Calculated properties

Within OFR2, the (001) facet of trinickel phosphide [Cmcm, no. 63] (film thickness 6.6 Å) is found to have a calculated bandgap energy of 0.00 eV. When bulk Ni3P (I-4) is measured, the band gap is 0 eV (a metal, no gap).